Simulation summary

CaAs₂O₆ (No. 162), (0001)-oriented surface, a half-occupied layer of Ca termination above 3 O, from the bulk band edges by HSE06 -> EA 0.0 eV
TiGeO₄ (No. 14), substitutional fluorine impurity at the oxygen site (F_O), Wyckoff position 4e at (0.16, 0.19, 0.36) by r²SCAN with HSE06 band edges (remark: further charges may be stable) -> 300 K emission peak width (FWHM) for capture of a VBM hole by the 0 charge state 0.62 eV
PtCu₀.₇₅Fe₂.₂₅ (No. 221), chemically disordered alloy by r²SCAN -> average Pt–Cu nearest-neighbor distance 2.63 Å, average Pt–Fe nearest-neighbor distance 2.64 Å, ⟨dNN(Cu–Cu)⟩ 2.60 Å, average Cu–Fe nearest-neighbor distance 2.64 Å, ⟨dNN(Fe–Fe)⟩ 2.64 Å
Sr₂Al₂O₅ (No. 46), substitutional nitrogen impurity at the oxygen site (N_O), Wyckoff site 8c, atomic coordinates 0.14, 0.05, 0.49 by r²SCAN with HSE06 band edges -> 300 K emission peak width (FWHM) for capture of a CBM electron by the 0 charge state 0.73 eV